trigonal Ga3P2As (P3m1) (same cell size and shape as In3P2As) was studied in PBEsol, where its bulk modulus equals 21 GPa.
Within PET-MAD-S 1.6+D3(BJ) (machine-learned potential), In3SbS2Se4 (Cm) is found to have a bulk modulus of 31 GPa.
cubic zinc selenide (ZnSe) (Fm-3m) was studied in PBEsol, where its bulk modulus equals 83 GPa. Experiment gives ZnSe (zincblende, F-43m) a bulk modulus of 62.4 GPa.
Hf2Sn3O10 (R-3m) was studied in SevenNet-l3i5 (machine-learned potential), where its bulk modulus equals 158 GPa.
SnGe (P63/mmc) was studied in r²SCAN, where its bulk modulus equals 59 GPa.
cinnabar HgTe was studied in PBE, where its bulk modulus equals 15 GPa. In the lab, HgTe (zincblende, F-43m) shows a bulk modulus of 42.3 GPa.
Within PET-OMAD-S (machine-learned potential), hexagonal tantalum niobium nitride (Ta5NbN6) (P-6) is found to have a bulk modulus of 290 GPa.
tetragonal MnFePtCo intermetallic (P4mm) was studied in MACE-MPA-0 (machine-learned potential), where its bulk modulus equals 183 GPa.
Within r²SCAN, trigonal cadmium zinc selenide (CdZnSe2) (P3m1) is found to have a bulk modulus of 56 GPa.
Within PET-OMat-S (machine-learned potential), orthorhombic FeTeSe (Pmn21) is found to have a bulk modulus of 115 GPa.
hexagonal magnesium iron germanide (MgFeGe) (P-62m) was studied in SevenNet-0 (machine-learned potential), where its bulk modulus equals 86 GPa.
cubic In4SbAs3 (P-43m) was studied in LDA, where its bulk modulus equals 56 GPa.